First-principles data

TaWMo (Fmm2), (010) surface / r2SCAN+rVV10 / vacuum work function: 4.83 eV
BaPtTl intermetallic (P4/nmm, No. 129) / DFT-r2SCAN / calculated Eg: 0.00 eV
32 nm of Si with 1×10²¹ cm⁻³ P on 5×10¹⁸ cm⁻³ B, after 0.001 s at 1170 °C / r2SCAN solubility by mass action in a pair-diffusion simulation / electrically active impurity concentration at the surface: 26.9 10¹⁹ cm⁻³
BP with dopant densities of 10^18 cm⁻³ for Be and 10^16 cm⁻³ for O after growth at 1100 °C with anion share 1 / VASP (PBEsol with hybrid band edges) / log₁₀(p/cm⁻³): 17.79 / acceptor level measured from the valence-band edge: 0.0792 eV / chemical potential excess over saturation: 1.28 eV
ZnGaAlSe4 (I-4), (100) surface / r2SCAN+rVV10 / semi-local DFT ionization potential (IP): 6.89 eV / semi-local DFT electron affinity (EA): 4.60 eV
palmierite-type strontium phosphate / PBEsol, at the excited state's structure / depth of the Ce³⁺ 5d level below the conduction band minimum: 1.74 eV
Bi₂GeTe₄ (R-3m, No. 166), compare: mixture / LDA against the same mixture / LDA energy relative to the mixture of competing phases: -14 meV atom⁻¹
actinium protactinium oxide AcPaO₄ (Cmc2₁, No. 36), (100) facet / r2SCAN+rVV10 / surface energy σ: 1.17 J/m²